Computed values

Q: What does HSE give for LaNi₂Ga₂ (space group I4/mmm) (remark: without LO-TO splitting)?
A: The top optical phonon is 240 cm⁻¹.

Q: What does HSE give for Ca3Al2GaSi2NbO14 (space group C2)?
A: The calculated band gap is 5.51 eV.

Task: estimate the MS2 result for Hf₂SiB₆ (space group P6/mmm).
Answer: volume 9.6 Å³ per atom

Task: estimate the LDA result for Na3TaS2Se2 (space group Fmm2).
Answer: hole mass (harmonic mean over directions) 0.666 m_e

Task: estimate the LDA result for CsKScInCl₆ (space group R3) (remark: doubtful: it includes the strain energy of another functional's geometry).
Answer: energy of formation -1.98 eV per atom

Q: What does r²SCAN give for Sn2Te (space group P63/mmc)?
A: The density of states within about 0.2 eV of the Fermi level is 0.439 states/eV per atom, the Drude plasma energy (mean over directions) is 6.077 eV, the Drude plasma energy (in the basal plane) is 6.376 eV, the Drude plasma energy (along c) is 5.431 eV, the resistivity times mean free path, ρλ (mean over directions) is 14.35 10⁻¹⁶ Ω m² and the resistivity times mean free path, ρλ (in the basal plane) is 12.75 10⁻¹⁶ Ω m².

Task: estimate the LDA result for Hf5Ni (space group P4/mmm) (on the lattice of Hf5Pd).
Answer: density of states within about 0.2 eV of the Fermi level 1.105 states/eV per atom

Q: What does LDA give for Ca₂ScTaO₆ (space group P4/mmm) (remark: doubtful)?
A: The hole mass (harmonic mean over directions) is 0.735 m_e.

Task: estimate the GGA-PBEsol result for Na2HgTe (space group Fm-3m).
Answer: volume 26.5 Å³ per atom

Q: What does GGA-PBEsol give for TiV (space group P2₁/m)?
A: The mean distance from the V site to its 14 nearest neighbours is 2.843 Å.

Q: What does PET-OMAD-S+D3(BJ) (machine-learned potential) give for BeZnS₂ (space group Pmc2₁)?
A: The volume is 16.1 Å³ per atom.

Q: What does GGA-PBEsol give for Ti₃Mo₅ (space group Cmmm)?
A: The energy of formation is -0.09 eV per atom.

Task: estimate the CAM-B3LYP result for Sc₂CuAgSn₂S₆ (space group Cm) (+2% uniaxial strain along [100]).
Answer: calculated smallest direct gap 4.831 eV

Task: estimate the r²SCAN result for Nb₂Al₃ (space group Fdd2).
Answer: energy of formation -0.38 eV per atom

Task: estimate the r²SCAN result for TiCuSiP (space group P4/nmm).
Answer: energy of formation -0.62 eV per atom

Q: What does PET-OMAD-S (machine-learned potential) give for Hf₂WAl₃ (space group R3̄m) (-1.5% uniaxial strain along [0001]) (remark: without LO-TO splitting)?
A: The top optical phonon is 481 cm⁻¹.

Task: estimate the N12 result for ScZrIn (space group I4mm).
Answer: volume 22.3 Å³ per atom

Task: estimate the GGA-PBEsol result for Ga₃AlSeTe₅ (space group Cm).
Answer: volume 29.9 Å³ per atom

Q: What does r²SCAN give for MgSiP₂O₈ (space group C2/m)?
A: The mean distance from the Si site to its 6 nearest neighbours is 1.784 Å.

Q: What does AM05 give for In₂Al₂PSb₃ (space group R3m) (-3% biaxial strain in the (0001) plane, other dimensions held)?
A: The calculated band gap is 0.00 eV.

Measurements on CdTe (F-43m) find a band gap of 1.47 eV (direct).
Task: estimate the GGA-PBEsol result for CdTe (space group Cmc21).
Answer: calculated band gap 0.68 eV

Task: estimate the PBEsol+D3 result for Au₂ZnSiS₄ (space group Pmn2₁).
Answer: energy of formation -0.40 eV per atom

Task: estimate the optB86b-vdW result for Hf₆PtAl₂ (space group P6̄2m) (-3% biaxial strain in the (11-20) plane, other dimensions held).
Answer: density of states within about 0.2 eV of the Fermi level 0.838 states/eV per atom

Q: What does HSE give for ZrIrCu (space group Cmcm) (at 5 GPa)?
A: The density of states within about 0.2 eV of the Fermi level is 0.465 states/eV per atom.

Task: estimate the GGA-PBEsol result for ordered Al₀.₅Ga₁.₅Te₃ (space group P1).
Answer: bulk modulus 27 GPa

Q: What does HSE give for Ca₅Bi₂O₂ (space group P4/mmm)?
A: The calculated band gap is 1.32 eV.

Q: What does vdW-DF3-opt1 give for CaPdTe (space group P6̄m2)?
A: The density of states within about 0.2 eV of the Fermi level is 0.212 states/eV per atom and the mean Fermi velocity is 4.084 10⁵ m/s.

Task: estimate the r²SCAN result for AgCuIn₂S₄ (space group I4̄2m) (remark: without LO-TO splitting).
Answer: top optical phonon 325 cm⁻¹

Q: What does rVV10 give for GaSbSeTe2 (space group C2/m) (remark: without LO-TO splitting)?
A: The top optical phonon is 231 cm⁻¹.

Task: estimate the r²SCAN result for ZrPtPb (space group F-43m).
Answer: bulk modulus 134 GPa

Q: What does PET-OMAD-S (machine-learned potential) give for Ti₆Ga₂BC (space group C2/m)?
A: The volume is 14.1 Å³ per atom.

Q: What does GGA-PBEsol give for VTaCB (space group P-6m2)?
A: The density of states within about 0.2 eV of the Fermi level is 0.339 states/eV per atom, the mean Fermi velocity is 4.352 10⁵ m/s, the shear modulus (Hill average) is 77.71 GPa, the Young's modulus (Hill average) is 208.4 GPa, the elastic constant C11 is 274.4 GPa and the elastic constant C12 is 230.5 GPa.